Calculations on a sheet of In6Te3SeS2 with r2SCAN meta-GGA yield an alloy formation energy referenced to the corresponding In$_2$TeSe and In$_2$TeS sheets of -1.245 meV per atom.